DFT results

* a 5-layer stack of BN in Ab Ca Ab Bc Ca stacking, sites lettered from the bottom, anions in capitals: rev-vdW-DF2 (remark: not checked against measurements) spacing between the facing atomic planes of layers 1 and 2 (from the bottom) 3.269 Å, spacing between the facing atomic planes of layers 2 and 3 (from the bottom) 3.259 Å, spacing between the facing atomic planes of layers 3 and 4 (from the bottom) 3.261 Å, spacing between the facing atomic planes of layers 4 and 5 (from the bottom) 3.272 Å